Task: estimate the PET-MAD-S 1.6 (machine-learned potential) result for monoclinic Sc3HfZr2Ni6 (C2/m) (biaxially strained by -1% in the (001) plane) (remark: without LO-TO splitting).
Answer: highest optical phonon frequency at Γ 242 cm⁻¹

Q: What does PET-OMat-S (machine-learned potential) give for Ba2ZrFeO6 (Fm-3m) (remark: without LO-TO splitting)?
A: The highest optical phonon frequency at Γ is 613 cm⁻¹.

Task: estimate the HSE06+D3 result for GaBrI2 (P-1) (remark: without LO-TO splitting).
Answer: highest optical phonon frequency at Γ 300 cm⁻¹

Task: estimate the r²SCAN+D3(BJ) result for BSeCl (Amm2) (+2% uniaxial strain along [010]) (remark: without LO-TO splitting).
Answer: highest optical phonon frequency at Γ 991 cm⁻¹

Task: estimate the r²SCAN+rVV10 result for monoclinic TlNbOBr4 (C2) ([010]–[100] shear strain: +3.6%) (remark: without LO-TO splitting).
Answer: highest optical phonon frequency at Γ 696 cm⁻¹

Q: What does DFT (PBEsol) give for trigonal Be2CdZn3Te6 (P3m1) (remark: without LO-TO splitting)?
A: The highest optical phonon frequency at Γ is 482 cm⁻¹.

Task: estimate the r2SCAN meta-GGA result for orthorhombic Nb2WCN2 (Amm2) ([010]–[001] shear strain: +3%) (remark: without LO-TO splitting).
Answer: highest optical phonon frequency at Γ 636 cm⁻¹

Task: estimate the r2SCAN meta-GGA result for tetragonal ZrAg2 (I4/mmm) (remark: without LO-TO splitting).
Answer: highest optical phonon frequency at Γ 188 cm⁻¹